Calculated properties

alpha-Si₃N₄, Al incorporated on the Si sublattice (Al_Si) (site 2 of 2), 1-in-12 replacement
functional: LDA
remark: doubtful
total spin magnetic moment of the cell: 0.354 μB
largest atomic spin magnetic moment: 0.062 μB